| Compound | System | Functional | Remark | Result |
|---|---|---|---|---|
| gas-phase abstraction Ru(Me-amd)2(CO)2 + H → Ru(CH3NC(CH3)NCH2)(Me-amd)(CO)2 + H2 | Me-amd: N,N'-dimethylacetamidinate | r2SCAN-D4//ωB97X-D3(BJ) | the same calculation in ωB97M-V missed its lab check on activation energies | enthalpy of the doublet transition state relative to the separated reactants at 298 K -26.8 kJ/mol |
| gas-phase reaction Hf(MeCp)2Me(OMe) → Hf(MeCp)2HMe + HCHO | - | CCSD(T)//PBE0-D3(BJ) | not checked against measurements | single-step barrier height in enthalpy at 298 K 245.4 kJ/mol |